According to B3LYP-D4/C-PCM with 12 explicit outer waters, [Mn(SO$_4$)(H$_2$O)$_5$] (solvent: water) (octahedral, sextet, ligand bound by 1 sulfuryl O; ligand, in any protonation state: sulfate) has a mean bond length from Mn to the ligand's sulfuryl O of 2.159 Å, a d$_{avg}$(Mn–OH₂) of 2.232 Å, a number of hydrogen bonds donated to outer-sphere water molecules of 8 and a number of H-bonds accepted from outer-shell waters of 6.